A Zn atom (bonded to 4 O; 4.00 Å from the defect) at interstitial H (charge -1; as H on metal; nearest metals Ga at 1.6 Å, Zn at 2.3 Å, Zn at 2.5 Å, In at 3.1 Å and Ga at 3.1 Å) in amorphous InGaZnO4 generated with a cooling rate of 270 K/ps was studied in HSE06 on r²SCAN geometries (remark: such values missed their lab check; a learned potential made the glass; usually not the lowest form at this charge), where its QCC C_Q for Zn-67 equals -20.1 MHz.